At the r2SCAN+rVV10 level, Bi3 In1 [C222, no. 21] shows an average Bader charge of In of 0.19 e and an average Bader charge of Bi of -0.06 e.
According to r2SCAN+rVV10 shifted to the HSE06 gap, Mn1 O8 Tc2 [C2/m, no. 12] has a RI at 589 nm (17° from the c axis) of 2.30, an index of refraction along b at a wavelength of 589 nm of 2.42 and a real part of the refractive index at 589 nm with the electric field 19° off the a axis of 2.70.
At the r2SCAN level, Nb1 Pt8 V2 [C2/m, no. 12] shows a ρ × λ (worst axis) of 33.4 ×10⁻¹⁶ Ω m².
At the r2SCAN+rVV10 level, Y6SnSb2Te3 [C2/m] shows an elastic constant C46 of -9.7 GPa.